Computed values

crystal, space group, case, experiment, theory, remark, result
Ca2Ni4AgBi3, P-4m2, -, -, DFT (LDA), -, DOS within ~0.2 eV of EF 0.569 states/eV per atom
La2Pd3Au4, Fmmm, "-3% (100) biaxial strain, out-of-plane dimension fixed", -, DFT (r2SCAN), -, DOS within ~0.2 eV of EF 0.373 states/eV per atom; energy relative to the unstrained structure 35.75 meV per atom; average of the two in-plane principal stresses (tension taken as positive) -10.30 GPa
Ta3Nb2Ni, Cmmm, in the unit cell of Ta3V2Ni, -, DFT (r2SCAN), -, DOS within ~0.2 eV of EF 0.759 states/eV per atom
ZrNb2Mn, P4/mmm, +4.5% uniaxial strain parallel to [110], -, DFT (PBEsol), -, "DOS within ~0.2 eV of EF 0.936 states/eV per atom; mean magnitude of the group velocity on the Fermi surface 3.695 10⁵ m/s; energy relative to the unstrained structure 5.142 meV per atom; σ (uniaxial, tension positive) 2.917 GPa"
Sr2Cu3O5, Immm, -, -, DFT (PBEsol), -, DOS within ~0.2 eV of EF 0.498 states/eV per atom
La2CoAg, P2/m, -, -, DFT (PBEsol), -, DOS within ~0.2 eV of EF 0.908 states/eV per atom; mean magnitude of the group velocity on the Fermi surface 3.547 10⁵ m/s; relative total energy (P21/m phase taken as zero) 55.63 meV per atom
NbW4PtAl2, Pm, -, -, hybrid DFT (HSE06), -, DOS within ~0.2 eV of EF 0.418 states/eV per atom
Ni5LiP, P4/mmm, +4.5% uniaxial strain along [110], -, DFT (PBEsol), -, "DOS within ~0.2 eV of EF 1.177 states/eV per atom; DOS spin polarization near EF -12.93 %; max. atomic spin moment ms 0.097 μ_B; energy relative to the unstrained structure 10.21 meV per atom; σ (uniaxial, tension positive) 5.965 GPa"
YAg3Al2, Cmmm, -, -, BEEF-vdW, -, DOS within ~0.2 eV of EF 0.420 states/eV per atom
ScPt2Cd, P4/mmm, -, -, r²SCAN-L, doubtful: it relaxed to a cell whose proportions differ from the given one's by over 8%, DOS within ~0.2 eV of EF 0.598 states/eV per atom; mean magnitude of the group velocity on the Fermi surface 5.338 10⁵ m/s
VCrB2, Amm2, +2.25% biaxial strain in the (001) plane, -, BLYP, -, DOS within ~0.2 eV of EF 0.591 states/eV per atom; mean magnitude of the group velocity on the Fermi surface 3.340 10⁵ m/s
Zn4BiSe2Cl, I4/mmm, -, -, DFT (r2SCAN), -, DOS within ~0.2 eV of EF 0.306 states/eV per atom
CdI2-type HfTe2, -, sheared by +2.25% between the [1-100] and [11-20] axes, -, HSE06+D3(BJ), "doubtful: the k-mesh, or the interpolation on it, may be too coarse", DOS within ~0.2 eV of EF 0.094 states/eV per atom
L21 MnCo2Sn, -, -, "ordered moment = 4 μB (L2_1, for Mn)", rSCAN, -, DOS within ~0.2 eV of EF 0.398 states/eV per atom; mean magnitude of the group velocity on the Fermi surface 5.159 10⁵ m/s; DOS spin polarization near EF 27.34 %; max. atomic spin moment ms 3.440 μ_B
FeCoSi, P63/mmc, -, -, rev-vdW-DF2, -, DOS within ~0.2 eV of EF 1.059 states/eV per atom; DOS spin polarization near EF -46.33 %; max. atomic spin moment ms 1.912 μ_B
Y2InGa, P4/mmm, -, -, hybrid DFT (HSE06), doubtful: it relaxed to a cell whose proportions differ from the given one's by over 8%, DOS within ~0.2 eV of EF 0.441 states/eV per atom; mean magnitude of the group velocity on the Fermi surface 4.703 10⁵ m/s